{"formula": "(100)-oriented La4AlTe3 surface", "sg": "Pm-3m", "xc": "RPBE", "remark": "on the La2AlTe side of (100), next to Al and La", "ΔE‡(N2* dissociation, RPBE) [eV]": 0.46, "DFT-RPBE energy of side-by-side N2 dissociation products [eV]": -2.72}
{"formula": "Fe23B6", "sg": "Cmmm", "case": "(010) surface", "xc": "RPBE", "remark": "on the first side of (010), next to Fe", "ΔE‡(N2* dissociation, RPBE) [eV]": 1.20, "activation barrier E_a for dissociating gaseous N2 on the surface, calculated with the RPBE functional [eV]": 0.98, "DFT-RPBE energy of side-by-side N2 dissociation products [eV]": -1.54, "N2 dissociation TS energy (RPBE) [eV]": 0.98}
{"formula": "(110)-oriented LiPr2Ni2 surface", "sg": "P4/mbm", "xc": "RPBE", "remark": "on (110), next to Li, Ni and Pr", "ΔE‡(N2* dissociation, RPBE) [eV]": 0.68, "N2 dissociation TS energy (RPBE) [eV]": -0.17, "DFT-RPBE energy of side-by-side N2 dissociation products [eV]": -1.67}
{"formula": "(100)-oriented La4InTe3 surface", "sg": "Pm-3m", "xc": "RPBE", "remark": "on the La2InTe side of (100), next to La", "ΔE‡(N2* dissociation, RPBE) [eV]": 0.70}